In experiments on undoped MgTe (β, wurtzite, P63mc), the band gap is 3.49 eV (direct). Calculations on Ge at the Te position in wurtzite magnesium telluride (1 in 18) with r²SCAN yield a computed largest eigenvalue gap in the neighborhood of the Fermi level of 1.547 eV and a computed HOMO-LUMO gap of 0.000 eV.
With DD-r²SCANH, we obtain for sodalite-type tetracalcium trialuminate a computed largest eigenvalue gap in the neighborhood of the Fermi level of 7.656 eV and a computed HOMO-LUMO gap of 7.656 eV.